{"formula": "Pt3Se4Te2", "sg": "P3m1", "xc": "optB88-vdW", "volume [Å^3/atom]": 23.4}